DFT results

Zr₃Se₂Br₆ [P3̄m1, No. 164]
functional: r2SCAN+rVV10
remark: the magnetic order is undecided
magnetization M: 0.09 μB per atom

LiTl₂AgTe₂ [P4̄m2, No. 115], gap: HSE06, wavelength: 589, thickness: 500
functional: an independent-particle absorption spectrum (r2SCAN+rVV10, shifted to HSE06's gap)
calculated optical absorption edge minus bandgap: 0.85 eV
spread of the absorption onset energy E_onset between polarisations: 0.00 eV
absorption coefficient at 589 nm: 13.37 per μm
maximum theoretical power conversion efficiency (PCE) of a solar absorber layer 500 nm thick: 11.4 %
refractive index at 589 nm: 4.40
Δn at 589 nm: 0.311

AgRuO₃ [R3̄, No. 148]
functional: r²SCAN
V/N: 12.7 Å³/atom

NaPbFe₂O₆ [P1, No. 1]
functional: r²SCAN
remark: the magnetic order is undecided
magnetization M: 0.00 μB per atom